First-principles data

CNNaO [R3m], mercury substituting for sodium (Hg_Na), substituted fraction x = 1/8 by PW91 => total spin moment ms of the cell 0.907 Bohr magnetons, highest spin moment of any atom 0.360 Bohr magnetons
GaInSSe [P3m1], germanium substituting for gallium (Ge_Ga) (next to 1 Ga and 3 S), substituted fraction x = 1/8 by PBE+D3(BJ) (remark: doubtful: the moment doesn't fit the electron count, so bands are partly filled on this k-mesh) => total spin moment ms of the cell 0.656 Bohr magnetons, highest spin moment of any atom 0.121 Bohr magnetons